triclinic TaNb4TiC6 (No. 1), neutral Nb-site vacancy (VNb) (site 1 of 4), 36-atom simulation cell, with respect to the elemental phases / PBEsol (remark: doubtful: it relaxed to a cell whose proportions differ from the given one's by over 8%) / formation energy E_f 5.38 eV